Simulation summary

Formula; Functional; Remark; Rate per path of exchange with a surface atom (25 °C) [s⁻¹]; Rate per path of exchange with a surface atom (100 °C) [s⁻¹]; Rate per path of exchange with a surface atom (250 °C) [s⁻¹]; Rate per path of exchange with a surface atom (400 °C) [s⁻¹]
a single Cu adatom on Cu(100) with Pb in a quarter of its top layer; transition-state theory on RPBE with r2SCAN+rVV10's prefactor; "not checked against measurements; the adatom is metastable, as it's lower once it enters or rearranges the surface; the added element's arrangement is assumed; the prefactor is assumed, and may be tenfold off"; 3.3e+08; 2.1e+09; 1.8e+10; 5.9e+10
a single Ru adatom on Mo(110) with Pb in a quarter of its top layer; transition-state theory on r2SCAN+rVV10; "not checked against measurements; the adatom is metastable, as it's lower once it enters or rearranges the surface; the added element's arrangement is assumed; the prefactor is assumed, and may be tenfold off"; 630; 46000; 6.2e+06; 9.3e+07
a single Cu adatom on one layer of pseudomorphic Cu on W(110); transition-state theory on r2SCAN+rVV10; "not checked against measurements; the added element's arrangement is assumed; the prefactor is assumed, and may be tenfold off; only a scale, as the barrier is under 3 kT"; 6.4e+11; 8.1e+11; 1.1e+12; 1.2e+12
a single Co adatom on Co(0001) with In in a quarter of its top layer; transition-state theory on RPBE; "not checked against measurements; the adatom is metastable, as it's lower once it enters or rearranges the surface; the added element's arrangement is assumed; the prefactor is assumed, and may be tenfold off"; 6.1e-11; 2.3e-06; 0.38; 300